Computed values

Task: estimate the PET-OMat-S (machine-learned potential) result for a nanosheet of Hf2 Se6 V1 (biaxially strained in plane by +1%).
Answer: energy relative to the unstrained cell 1.698 meV/atom and mean in-plane stress, positive in tension 0.691 N/m

Q: What does DFT (r2SCAN) give for a nanosheet of tungsten disulfide (biaxially strained in plane by +1%)?
A: The energy relative to the unstrained cell is 3.391 meV/atom and the mean in-plane stress, positive in tension is 1.869 N/m.

Task: estimate the DFT (LDA) result for Nb1 O5 Ta1 in Pmn21 ((001) biaxial strain, ε = -1.5%) (remark: doubtful).
Answer: energy relative to the unstrained cell 7.542 meV/atom

Q: What does DFT-PBEsol give for NbMoSe3S in P3m1 (+3% biaxial strain in the (0001) plane) (remark: doubtful: it includes the strain energy of another functional's geometry)?
A: The energy relative to the unstrained cell is 26.04 meV/atom.

Q: What does DFT (r2SCAN) give for ordered Sc0.5In0.5N in P4/mmm (-0.5% axial strain in the [001] direction)?
A: The energy relative to the unstrained cell is 0.274 meV/atom and the uniaxial stress, positive in tension is -1.247 GPa.

Task: estimate the PET-OMat-S (machine-learned potential) result for ordered In0.5Al0.5Sb in R3m (applied [11-20]–[0001] shear of +6.75%).
Answer: energy relative to the unstrained cell 9.230 meV/atom and shear stress 1.325 GPa

Q: What does WC give for chalcopyrite cadmium silicon arsenide ((001) biaxial strain, ε = +4.5%)?
A: The energy relative to the unstrained cell is 21.88 meV/atom and the mean in-plane stress, positive in tension is 3.105 GPa.

Task: estimate the PET-MAD-S 1.6 (machine-learned potential) result for Ba3 Nb2 O9 Sn1 in P-3m1 (applied [11-20]–[1-100] shear of +1.5%).
Answer: energy relative to the unstrained cell 0.653 meV/atom and shear stress 0.902 GPa

Task: estimate the PET-OMat-S (machine-learned potential) result for In1 N4 Sc2 Y1 in I-4m2 (-3% axial strain in the [110] direction).
Answer: energy relative to the unstrained cell 10.71 meV/atom and uniaxial stress, positive in tension -9.251 GPa

Task: estimate the MACE-MPA-0 (machine-learned potential) result for Al1 Fe2 Mo1 in I4/mmm ((001)-plane biaxial strain: +2.25%, cell clamped out of plane) (remark: doubtful).
Answer: energy relative to the unstrained cell 16.61 meV/atom and mean in-plane stress, positive in tension 8.784 GPa

Task: estimate the DFT-PBEsol result for CdHgS2 in P-4m2 (+1% uniaxial strain along [110]).
Answer: energy relative to the unstrained cell 0.173 meV/atom and uniaxial stress, positive in tension 0.269 GPa

Q: What does DFT-PBEsol give for Ca2OsH6 in Fm-3m (-1% biaxial strain in the (110) plane)?
A: The energy relative to the unstrained cell is 1.275 meV/atom and the mean in-plane stress, positive in tension is -1.402 GPa.

Q: What does MACE-MPA-0 (machine-learned potential) give for lanthanum yttrium oxide in P-3m1 ((0001)-plane biaxial strain: +3.6%, cell clamped out of plane)?
A: The energy relative to the unstrained cell is 36.01 meV/atom and the mean in-plane stress, positive in tension is 9.723 GPa.

Task: estimate the PET-OMat-S (machine-learned potential) result for hcp nickel in P63/mmc ((0001) biaxial strain, ε = +3%).
Answer: energy relative to the unstrained cell 21.02 meV/atom and mean in-plane stress, positive in tension 9.630 GPa

Task: estimate the PET-OMAD-S (machine-learned potential) result for Cl1 F1 Li2 in P4/mmm (-1.5% axial strain in the [100] direction).
Answer: energy relative to the unstrained cell 0.690 meV/atom and uniaxial stress, positive in tension -1.178 GPa

Task: estimate the DFT-PBE result for B1 sodium bromide ((111) biaxial strain, ε = -0.75%).
Answer: energy relative to the unstrained cell 0.569 meV/atom and mean in-plane stress, positive in tension -0.271 GPa